crystal  symmetry  case  functional  remark  result  measured
willemite-II Si3N4  I-43d  +1% biaxial strain in the (001) plane  AM05  -  theoretical band gap 3.87 eV  unstrained Si3N4 (amorphous): band gap 5.0 eV (298 K)
Fe6SnGe2Si3  P3m1  under uniaxial strain of +2.4% in the [0001] direction  GGA-PBEsol  doubtful  total energy per atom referenced to zero strain 4.412 meV/atom  -
PtNiTe2  R3m  (0001) plane strained biaxially by +2.25%, remaining dimensions unchanged  r2SCAN+rVV10  -  density of states within about 0.2 eV of the Fermi energy 0.505 states/eV per atom; Fermi velocity averaged over the Fermi surface 6.966 10⁵ m/s  -
Rb2Zn3GeAs4  C222  -  MS2  doubtful  density of states within about 0.2 eV of the Fermi energy 0.096 states/eV per atom  -
MgCdCu2O4  Pm  Pm atomic arrangement with 46% mixed pairs  HSEsol  -  magnetic moment per atom 0.25 μB per atom  -
Hf4Ti3C3N4  I4mm  -  PET-OMat-S (machine-learned potential)  -  elastic stiffness constant C44 149.7 GPa  -
NbSSe  P-3m1  -  GGA-PBEsol  -  density of states within about 0.2 eV of the Fermi energy 0.883 states/eV per atom  -
Hf2S2SeTe  Cm  -  DFT-LDA  doubtful: it includes the strain energy of another functional's geometry  formation energy per atom -1.36 eV per atom  -
SnAl2GeO6  R3  -  MACE-MPA-0 (machine-learned potential)  -  volume 10.6 A^3/atom  -
PbCdTe2  R-3m  +0.75% biaxial strain in the (0001) plane  DFT-LDA  -  volume 29.7 A^3/atom  -
CuAu-I ordered In0.5Ga0.5As  P-4m2  -  TPSS  -  theoretical band gap 0.00 eV  In0.5Ga0.5As (alloy): band gap 0.8 eV (polycrystal, 100 K, direct, n = 5e16 to 2.5e18 cm-3, photoconductivity)
Nb8CN7  P-3m1  sheared by +3% between the [1-100] and [0001] axes  PET-OMat-S (machine-learned potential)  -  total energy per atom referenced to zero strain 4.722 meV/atom; shearing stress 4.692 GPa  -